Crystal; Space group; Case; Theory; Remark; ²⁹Si A-tensor principal component of least magnitude [MHz]; ²⁹Si principal hyperfine coupling constant (intermediate in magnitude) [MHz]; Largest-magnitude principal component of A(²⁹Si) [MHz]
diamond cubic Si; Fd-3m; Au on Si's site next to interstitial H, charge 0, spin 1, about Cs symmetry, nucleus: Si with 4 Si at 2.35 to 2.36 Å, 3.77 Å from the atom with the most spin, mean of 2 alike; HSE06; "the ground state is unsure; the isotropic part lacks core polarization"; -7.25; -7.63; -14.2
4H-silicon carbide; -; titanium atom occupying a silicon lattice site, 4H polytype, charge -1, spin 1/2, on the quasi-cubic site of Si, about C1 symmetry, nucleus: Si with 4 C at 1.83 to 1.90 Å, 3.13 Å from the atom with the most spin; HSE06; "not fully relaxed; sensitive to the k-mesh; rough, as it's sensitive to the k-mesh; the isotropic part lacks core polarization"; -30.6; -31.1; -34.9
beta-silicon nitride; -; carbon atom occupying a nitrogen lattice site, charge 0, spin 1/2, on the N site with 3 Si at a mean 1.73 Å, about C3h symmetry, nucleus: Si with 4 N at 1.73 to 1.74 Å, 3.38 Å from the atom with the most spin, mean of 6 alike; HSE06; the isotropic part lacks core polarization; 0.46; 1.99; 2.09
alpha-quartz SiO2; P3221; Sc on Si's site, charge 0, spin 1/2, about C1 symmetry, nucleus: Si with 4 O at 1.59 to 1.67 Å, 1.67 Å from the atom with the most spin; HSE06; "HSE06, which gave the structure, may spread the hole too far; the isotropic part lacks core polarization"; 31.8; 34.1; 35.2